r2SCAN predicts that AgZn4Al7 (P-3m1) has a reflectance at 450 nm of 86 %, a reflectance at 550 nm of 84 %, a reflectance at 633 nm of 82 % and a reflectance at 650 nm of 83 %.
r²SCAN+rVV10 shifted to the HSE06 gap predicts that Sr2MnSnSe5 (Cmc2_1) has an a-axis refractive index at 589 nm of 3.02, a refractive index along the b axis at 589 nm of 2.87 and a refractive index at 589 nm for light polarized along c of 3.19.
r²SCAN+U gives Li2MnRuO6 (C2) an enthalpy of formation of -1.65 eV/atom.
HSE06 predicts that Rb2LiEuI6 (Fm-3m) has a computed energy band gap of 0.27 eV.
r2SCAN gives K2LiTiP2 (Ibam) a nearest-neighbour bond length d(Ti–P) of 2.47 Å, a nearest-neighbour bond length d(Li–P) of 2.66 Å and a nearest-neighbour bond length d(K–Li) of 3.32 Å.
r²SCAN+rVV10 predicts that C13H22O2 (P2_1) has an enthalpy of formation of -0.22 eV/atom.
HSE06 gives Al2SbO6 (P4_2/mnm) a size of the largest magnetic moment inside any oxygen atomic sphere of 0.20 μ_B.
r2SCAN predicts that Re2C (P63/mmc) has an enthalpy of formation of -0.09 eV/atom.